Calculated properties

[SCAN0] Cu2CdO4 (I41/a), +1.5% biaxial strain in the (001) plane: calculated E_gap = 2.73 eV
[WC] Ti2V2C3 (R3m), +1% biaxial strain in the (0001) plane: calculated E_gap = 0.00 eV
[DFT-HSE06] tetragonal La₂FeIr₄Sn₃ (P4̄m2, no. 115), lattice fixed to that of La₂FeIr₄Ge₃: calculated E_gap = 0.00 eV
[r2SCAN-L] monoclinic Ta₂TiO₆ (Cm, no. 8): calculated E_gap = 0.16 eV
[MS1] 15R-zinc(II) sulfide (R3m, no. 160), +1.5% shear, axes [11̄00] and [112̄0]: calculated E_gap = 2.73 eV [experiment: unstrained ZnS (sphalerite, F-43m): band gap 3.6 eV]
[DFT-r2SCAN] tetragonal CdSn₄Se₅ (I4/m, no. 87) (remark: doubtful: so small a gap may close between the k-points): calculated E_gap = 0.09 eV
[DFT-HSE06] trigonal Y₂Pt₄CdGa (P3̄m1, no. 164): calculated E_gap = 0.00 eV
[HSE06+D3] orthorhombic ordered Cd₀.₅Zn₀.₅O (Pmmm, no. 47), at a pressure of 8 GPa: calculated E_gap = 1.37 eV
[HISS] monoclinic Ta₂Se₃ (P2₁/m, no. 11), biaxial ε_∥ = +1.5%, (001) plane: calculated E_gap = 0.00 eV
[HSE06+D3(BJ)] monoclinic As₂SSe₂ (C2/m, no. 12), at a pressure of 0.5 GPa: calculated E_gap = 1.11 eV [experiment: As2SSe2 (amorphous) at ambient pressure: optical gap 1.62 eV (298 K, glass; edge at 15% transmission, 0.178 cm thick (absorption about 8 cm-1), optical transmission)]
[DFT-r2SCAN] monoclinic BaSrGeS₄ (P2₁/m, no. 11), -2.4% strain applied along the [100] axis: calculated E_gap = 3.00 eV
[DFT-PBEsol] Ti3VO8 (C222), -2.25% biaxial strain in the (100) plane, other dimensions held: calculated E_gap = 0.00 eV
[DFT-HSE06] monoclinic FrK₂AgAu₂Sb₂ (C2/m, no. 12): calculated E_gap = 1.39 eV
[DFT-HSE06] Pb2HfTiO6 (P4/mmm): calculated E_gap = 2.85 eV
[DFT-HSE06] rhombohedral MgLa₂HfO₆ (R3, no. 146), lattice fixed to that of MgY₂HfO₆: calculated E_gap = 6.35 eV
[r2SCAN+rVV10] monoclinic LaPdAl (C2/m, no. 12): calculated E_gap = 0.00 eV
[DFT-PBEsol] trigonal strontium metatantalate (SrTa₂O₆) (P3̄1m, no. 162), +2.4% biaxial strain in (101̄0), no Poisson relaxation: calculated E_gap = 4.29 eV [experiment: unstrained SrTa2O6 (phase not stated): band gap 4.4 eV (powder)]
[MN15] tetragonal AgNaIn₂Te₄ (I4̄2m, no. 121): calculated E_gap = 1.88 eV
[DFT-HSE06] CaB2Se4 (Cccm): calculated E_gap = 2.36 eV
[M06-SX] MgZn3SSe3 (P3m1): calculated E_gap = 2.91 eV
[GW (G₀W₀@r2SCAN)] BeCdSiO4 (I-4): calculated E_gap = 5.56 eV
[DFT-HSE06] orthorhombic Y₂S₂Se (Immm, no. 71), lattice fixed to that of Bi₂S₂Se: calculated E_gap = 3.00 eV
[TPSS] trigonal In₄Al₂P₅As (P3m1, no. 156): calculated E_gap = 0.93 eV
[BEEF-vdW] tetragonal Zr₃Ni₄ (I4/mmm, no. 139): calculated E_gap = 0.00 eV
[DFT-r2SCAN] hexagonal molybdenum(IV) sulfide (MoS₂) (P6₃mc, no. 186): calculated E_gap = 0.00 eV
[DFT-HSE06] orthorhombic TiMo₅NiPt (Pmm2, no. 25): calculated E_gap = 0.00 eV
[DFT-HSE06] tetragonal ordered Cd₀.₂Zn₀.₈O (I4/mmm, no. 139), biaxial ε_∥ = +1%, (001) plane: calculated E_gap = 1.53 eV
[evGW0@r2SCAN] rhombohedral CdIn₂SiO₆ (R3, no. 146), +1.5% strain applied along the [0001] axis: calculated E_gap = 2.89 eV
[HSE06@PBE] cubic thallium hexachlorostannate (Tl₂SnCl₆) (Fm3̄m, no. 225), biaxial ε_∥ = +1.5%, (001) plane: calculated E_gap = 3.43 eV
[DFT (LDA)] Ti4PbC2Se (P-6m2): calculated E_gap = 0.00 eV
[sX-LDA] monoclinic C₄H₈N₂OS (P2₁/c, no. 14), at a pressure of 4 GPa: calculated E_gap = 3.52 eV
[MGGAC] tetragonal LiCd₂GaS₄ (I4̄, no. 82), lattice fixed to that of LiCd₂GaSe₄: calculated E_gap = 2.59 eV